* La4PtSn3 (space group Pmm2, #25), Mössbauer hyperfine parameters of 119Sn: r2SCAN mean isomer shift against CaSnO3 or SnO2 1.94 mm/s
* Ca2AgSn8 (space group P4/mmm), 119Sn Mössbauer spectrum: r2SCAN mean isomer shift against CaSnO3 or SnO2 2.64 mm/s
* Sn5(PO4)6 (space group R-3, #148), Mössbauer hyperfine parameters of 119Sn: r2SCAN mean isomer shift against CaSnO3 or SnO2 0.69 mm/s
* Sr2Ag3GaSn4 (space group P-4m2), 119Sn Mössbauer spectrum: r2SCAN mean isomer shift against CaSnO3 or SnO2 2.03 mm/s